Computed values

Q: What does rev-vdW-DF2 give for HfCl4 on the bare niobium (110) surface (associative (non-dissociative) adsorption at 0.81 nm⁻²) (remark: partly dissociated, with a bond stretched by over 18%; at best metastable, as a reacted form is lower in r2SCAN+rVV10)?
A: The shortest Hf_ads–Nb_surf bond distance is 2.77 Å.